Calculated properties

1. C6N4 in #14, at a pressure of 2 GPa: HSE03 calculated minimum direct band gap 2.770 eV
2. ZrPt6Ag in Amm2: TM (remark: doubtful: it includes the strain energy of another functional's geometry) E_f -0.51 eV/atom